Computed values

Crystal & Space group & System & Theory & Remark & Result \\
\hline
Sc3AsTe3 & P6_3/m, #176 & - & r2SCAN+rVV10 & - & calculated band-gap energy 0.00 eV \\
AgMgInSe3 & Cm, #8 & conduction-band electrons & r2SCAN+SOC & The undoped crystal's own electrons and holes change the coefficient by 10 μV/K or more up to 10¹⁸ per cm³ at 900 K, and the second set's often at heavier doping and lower temperature too. Those values hang on the gap, and on giving electrons and holes the same relaxation time. r2SCAN usually makes a gap too narrow. HSE06 gives these bands a gap of 1.21 eV & Seebeck coefficient α for a doping density of 1e+18/cm³ at 900 K -322 μV K⁻¹; Seebeck coefficient α for a doping density of 1e+19/cm³ at 900 K -209 μV K⁻¹; Seebeck coefficient α for a doping density of 1e+20/cm³ at 900 K -80 μV K⁻¹ \\
Co2Te3O8 & C2/c, #15 & at 600 K & r2SCAN+U & - & lattice thermal conductivity 1.6 W/m-K; κ_L (isotopically pure) 1.6 W/m-K; lattice thermal conductivity at a grain size of 100 nm 1.4 W/m-K; lattice component of thermal diffusivity 0.59 mm²/s; isochoric heat capacity per unit volume 2.62 MJ/(m³ K); heat-capacity-weighted relative anharmonic linewidth (% of phonon frequency) 6.2 \\
SrAgO2 & C2/m & - & r²SCAN & - & specific heat capacity at constant volume c_V (T = 298 K) 0.379 J g⁻¹ K⁻¹ \\
Zr3O3N2 & Cm, #8 & - & r²SCAN & - & first moment of the normalized zirconium partial phonon density of states 225 cm^-1; first moment of the normalized oxygen partial phonon density of states 415 cm^-1; first moment of the normalized nitrogen partial phonon density of states 531 cm^-1 \\
Nb4Co2N & Fd-3m, #227 & - & r²SCAN & - & pressure coefficient of the highest-frequency mode 4.0 cm-1/GPa; mode Grüneisen parameter of the highest-frequency phonon 1.64; minimum phonon Gruneisen parameter with a low-frequency cutoff of 50 cm-1 0.8; K 230 GPa \\
MnGeSe4 & P2/m, #10 & at 300 K & r2SCAN+rVV10 & - & v_median of heat carriers along the axis of smallest κ 1.2 km s⁻¹; median relaxation time of heat-carrying phonons along the lowest-κ direction 52 ps \\
erbium ferrite & Pnma, #62 & at 300 K & r2SCAN+U & - & wavenumber below which vibrational modes carry 50% of the heat current 59 cm^-1; wavenumber below which vibrational modes carry 90% of the heat current 243 cm^-1 \\
Ho(CH3ON)2(HCO2)3 & C2 & - & r²SCAN & - & percent change in lattice parameter a per 1% change in volume 0.13; percent change in lattice parameter b per 1% change in volume 0.60; percentage change in lattice constant c for a volume change of 1% 0.24 \\
spinel Y2MgTe4 & - & at 300 K & r2SCAN+rVV10 & - & median free path of the heat carriers 85 nm; median speed of heat-carrying phonons 1.6 km s⁻¹; κ-weighted median phonon relaxation time 42 ps \\
Sr2CuGe3 & Fmmm, #69 & - & r²SCAN & - & intraband plasma frequency Ω_p 1.7 eV; square root of the mean-square Fermi velocity 0.48 ×10⁶ m/s; total density of states at E_F (spin up + spin down) 0.12 per eV per atom; electron–phonon mass-enhancement parameter λ 0.13; transport e-ph coupling strength (λ_tr) 0.14; phonon energy ħω where cumulative λ_tr(ω) reaches λ_tr/2 13 meV \\
SrZrV2O8 & P-3m1, #164 & p-type carriers & HSE06+SOC & - & maximum S²σ/τ at 300 K 8.3 ×10¹⁰ W/(m K² s); maximum S²σ/τ at 600 K 23 ×10¹⁰ W/(m K² s); maximum S²σ/τ at 900 K 37 ×10¹⁰ W/(m K² s) \\